the aqueous cleavage of the Si-O bond of Si(OH)3-OSiH3 (a cluster model of SiO2) by OH⁻, no further explicit waters, etchant at 1 mol/L, associative path
functional: ωB97M-V/SMD//B3LYP-D4
remark: this method missed its lab check; with so few waters the separated reactants lie too high, so the etchant seems too reactive
in vacuo electronic energy contribution to the free energy of activation at 25 °C: 13.9 kJ mol⁻¹
continuum solvation contribution to ΔG‡ at 25 °C: 34.1 kJ mol⁻¹
zero-point vibrational energy (ZPVE) contribution to the Gibbs energy of activation at 25 °C: -0.1 kJ mol⁻¹
thermal enthalpy component of the free energy barrier at 25 °C: -3.3 kJ mol⁻¹
activation entropy term −TΔS‡ at 25 °C: 8.3 kJ mol⁻¹